We ran r²SCAN+SOC on trigonal ordered Mg0.5Zn0.5S (P3m1, trigonal) and found that its energy separation between the VBM and the split-off band is 0.063 eV, its SOC-induced valence-band spin splitting is 0.00 meV and its conduction-band spin splitting is 0.00 meV.